* WMoS2Se2 (P-6m2): PET-OMAD-S+D3(BJ) (machine-learned potential) lowest zone-center optical phonon frequency (negative if imaginary) 36.24 1/cm
* CuPt-ordered Ga$_{0.5}$Al$_{0.5}$As, uniaxially strained by -1.5% along [1-100]: PET-OMat-S (machine-learned potential) lowest zone-center optical phonon frequency (negative if imaginary) 63.10 1/cm
* NiAsSe (Immm): PET-OMat-S (machine-learned potential) (remark: doubtful: it relaxed to a cell whose proportions differ from the given one's by over 8%) lowest zone-center optical phonon frequency (negative if imaginary) -27.07 1/cm
* Ru2CoNiSi8 (R3m): MACE-MPA-0 (machine-learned potential) lowest zone-center optical phonon frequency (negative if imaginary) 56.09 1/cm
* MgPbO$_2$ (magnesium lead oxide) (P4/nmm), uniaxially strained by +1.6% along [001], zero transverse strain: PBEsol lowest zone-center optical phonon frequency (negative if imaginary) -93.93 1/cm, ε$_∞$ (isotropic average) 4.378
* ordered Ga$_{0.5}$Al$_{0.5}$As$_{0.5}$Sb$_{0.5}$ (R3m), +2.4% equibiaxial strain in (0001): PET-OMAD-S (machine-learned potential) lowest zone-center optical phonon frequency (negative if imaginary) 54.47 1/cm
* ordered In$_{0.75}$Al$_{0.25}$P (P-43m), (001) biaxial strain, ε$_∥$ = +2.4%, ε$_⊥$ = 0: r2SCAN lowest zone-center optical phonon frequency (negative if imaginary) 73.51 1/cm, ε$_∞$ (isotropic average) 9.265
* MgCoO2 (P3m1): vdW-DF-cx (remark: not the ground state) lowest zone-center optical phonon frequency (negative if imaginary) 119.0 1/cm
* ordered Sc$_{0.5}$In$_{0.5}$N (R-3m): SevenNet-0+D3(BJ) (machine-learned potential) lowest zone-center optical phonon frequency (negative if imaginary) 150.0 1/cm
* lithium gallium oxide (P4/mmm), uniaxially strained by +1.6% along [001]: LDA lowest zone-center optical phonon frequency (negative if imaginary) 171.9 1/cm
* CaSc$_2$HfO$_6$ (calcium scandium hafnium oxide) (P4/mmm): SevenNet-0 (machine-learned potential) lowest zone-center optical phonon frequency (negative if imaginary) -277.9 1/cm
* AgCu3Ni2Sn2 (Amm2): MACE-MPA-0 (machine-learned potential) lowest zone-center optical phonon frequency (negative if imaginary) 53.08 1/cm